DFT results

Q: What does DFT-r2SCAN give for In2SiF6 (P-3m1)?
A: The conduction-band effective mass is 0.76 m0.

Task: estimate the r2SCAN+rVV10 result for potassium hexachlorocadmate (R-3c).
Answer: ratio of bulk to shear moduli (K/G) 1.80, longitudinal sound velocity 3.79 km/s, transverse speed of sound 2.14 km/s, average acoustic velocity 2.38 km/s, Debye temperature T_D 234 K and lower limit of lattice thermal conductivity 0.49 W/(m·K)

Task: estimate the r2SCAN+U result for NaMgCrF6 (P-31c).
Answer: average spin moment per Cr atom including induced moments 3 μ_B

Q: What does DFT-r2SCAN give for CuNiIrS4 (Imma)?
A: The G is 49.8 GPa, the Young's modulus E is 131 GPa, the Poisson's ratio is 0.31, the mass per unit volume is 6.43 g/cm3, the bulk modulus (K) is 118 GPa and the universal anisotropic index is 0.12.